Calculated properties

Task: estimate the r2SCAN-D4/SMD//B3LYP-D4 result for the aqueous cleavage of the Si-O bond of Si(OH)3-OSiH3 (a cluster model of SiO2) by HF (no further explicit waters, etchant at 1 mol/L, associative path) (remark: this method missed its lab check; the change with temperature is unreliable).
Answer: log₁₀(k_TST/s⁻¹) per bond (80 °C, [etchant] = 1 M) -1.5

Q: What does HSE06 on r2SCAN geometries give for an In atom (bonded to 6 O; to 5 O without the defect; 3.35 Å from the defect) at interstitial H (charge -1; as H on metal; nearest metals Zn at 1.6 Å, In at 1.8 Å, In at 3.4 Å, In at 3.4 Å and Zn at 3.4 Å) in InGaZnO₄ (amorphous, quench rate = 3 K/ps) (remark: such values missed their lab check, which had only other elements; a learned potential made the glass; usually not the lowest form at this charge; includes a lasting rearrangement of the glass)?
A: The ¹¹⁵In nuclear quadrupole coupling constant (C_Q) is 295 MHz.